crystal & system & theory & remark & IR intensity loss per cell (equivalent single line of the same peak height) [km/mol] \\
\hline
uncovered (111) face of iridium & loss peak (mostly the umbrella of CH3 bonded to Al) in the infrared difference spectrum (after less before, reacting groups only, field normal to the surface, 20 cm-1 line width) of the step Cl* + AlMe2* → AlMe2Cl (earlier: AlMe2Cl monomer dissociates at its bond to Cl), 1.0 nm² cell & r2SCAN+rVV10 & not checked against measurements; the product may have lower forms & 5.3 \\
otherwise H-covered Si(110) & loss peak (mostly the Si-H stretch of SiH bonded to three Si) in the infrared difference spectrum (after less before, reacting groups only, field normal to the surface, 20 cm-1 line width) of the step SiH3CH3(g) → SiH3* + CH3* (at two bonded surface atoms (bare Si and bare Si)), 1.3 nm² cell & r2SCAN+rVV10 & not checked against measurements; the product may have lower forms & 14 \\
hydroxylated (001)-oriented monoclinic ZrO2 surface with 7.5 × 10¹⁴ bridging OH/cm² & loss peak (mostly the O-H stretch of hydrogen-bonded OH bonded to two Zr) in the infrared difference spectrum (after less before, reacting groups only, field normal to the surface, 20 cm-1 line width) of the step O-H* + MoO2Cl2 → O-MoO2Cl* + HCl, 1.1 nm² cell & r2SCAN+rVV10 & not checked against measurements; the product may have lower forms & 14 \\
aminated monoclinic-phase HfO2(001) surface with 3.8 nm⁻² bridging NH2 plus 3.8 nm⁻² bridging OH & loss peak (mostly the antisymmetric N-H stretch of NH2 bonded to two Hf) in the infrared difference spectrum (after less before, reacting groups only, field normal to the surface, 20 cm-1 line width) of the step N-H* + SiMe3(NMe2) → N-SiMe3* + HNMe2, 1.1 nm² cell & r2SCAN+rVV10 & not checked against measurements; the product may have lower forms & 1.3 \\
surface-hydroxylated α-Al2O3(0001) with bridge-bonded OH at an areal density of 15.3 nm⁻² & loss peak (mostly the antisymmetric C-H stretch of CH3 bonded to Si) in the infrared difference spectrum (after less before, reacting groups only, field normal to the surface, 20 cm-1 line width) of the step O-SiMe3* + ZnEt2 → O-ZnEt* + SiMe3Et (earlier: SiMe3(NMe2) binds at O-H and loses NMe2 as HNMe2), 1.4 nm² cell & r2SCAN+rVV10 & not checked against measurements; the product may have lower forms & 30 \\
uncovered (0001) face of ruthenium & loss peak (mostly the umbrella of CH3 bonded to Ru and Si) in the infrared difference spectrum (after less before, reacting groups only, field normal to the surface, 20 cm-1 line width) of the step Cl* + SiMe3* → SiMe3Cl (earlier: SiMe3Cl dissociates at its bond to Cl), 1.0 nm² cell & r2SCAN+rVV10 & not checked against measurements; the product may have lower forms & 2.4 \\
(0001)-oriented β-Si3N4 with 6.0 NH2 and 6.0 NH surface species per nm² & loss peak (mostly the N-H stretch of hydrogen-bonded NH2 bonded to Hf and Si; the higher in wavenumber of 2 such) in the infrared difference spectrum (after less before, reacting groups only, field normal to the surface, 20 cm-1 line width) of the step N-H* + N-Hf(NH2)3* → (N)2Hf(NH2)2* + NH3 (earlier: HfCl4 binds at N-H and loses Cl as HCl, then NH3 replaces the grafted group's Cl with NH2, releasing HCl (three times)), 1.5 nm² cell & r2SCAN+rVV10 & not checked against measurements; the product may have lower forms & 14 \\
α-cristobalite SiO2(101) with a single-silanol density of 4.9 nm⁻² & loss peak (mostly the O-H stretch of hydrogen-bonded OH bonded to Si) in the infrared difference spectrum (after less before, reacting groups only, field normal to the surface, 20 cm-1 line width) of the step O-MoCl4* + BEt3 → O-MoEtCl3* + BEt2Cl (earlier: MoCl5 binds at O-H and loses Cl as HCl), 1.6 nm² cell & r2SCAN+rVV10 & not checked against measurements; the product may have lower forms & 79 \\
4H-SiC(0001):H (1 H per top Si) & loss peak (mostly the Si-H stretch of SiH bonded to three C) in the infrared difference spectrum (after less before, reacting groups only, field normal to the surface, 20 cm-1 line width) of the step Si-H* + Hf(NMe2)4 → Si-Hf(NMe2)3* + HNMe2, 1.0 nm² cell & r2SCAN+rVV10 & not checked against measurements; the product may have lower forms & 82 \\